Simulation summary

bare Mo(110) surface, reaction MoO2(acac)2 → C10H13MoO6* + H* (by C-H scission; MoO2(acac)2 = bis(acetylacetonato)dioxomolybdenum) at a full inhibitor layer of aniline (bound by aniline → C6H6N* + ½ H2; 2.6 per nm²), less one molecule per cell,, surface cell area 1.54 nm² | r2SCAN+rVV10 | net Bader charge of the reacting Mo atom at the TS: 0.24 e | net Bader charge of the reacting C atom at the TS: -0.20 e | net Bader charge of the reacting H atom at the TS: -0.17 e
bare W(110) surface, reaction MoO2Cl2 → MoO2Cl* + Cl* at a full inhibitor layer of butanal (bound by butanal → C4H7O* + ½ H2; 4.0 per nm²), surface cell area 1.48 nm² | r2SCAN+rVV10 | net Bader charge of the reacting Mo atom at the TS: 2.22 e | net Bader charge of the reacting Cl atom at the TS: -0.64 e